DFT results

crystal; system; theory; remark; relative enthalpy at 298 K (vs. separated reactants) [kJ mol⁻¹]
intermediate of the gas-phase ligand exchange Nb(N(CH3)2)5 + AlH3 → NbH(N(CH3)2)4 + AlH2(N(CH3)2); spin multiplicity 1, containing both the breaking and the forming bonds; PW6B95-D3(BJ)//ωB97X-D3(BJ); not checked against measurements; -157.6
reactant complex of the gas-phase reaction Al(CH3CH(CH3)O)(CH3)2 + Si(OCH3)(OSiH3)3 → Al(CH3O)(CH3)2 + Si(OSiH3)3(OCH(CH3)2); "singlet; second reactant: a molecular model of a methoxy group; surface modeled: silica"; PBE0-D3(BJ)//ωB97X-D3(BJ); not checked against measurements; -96.1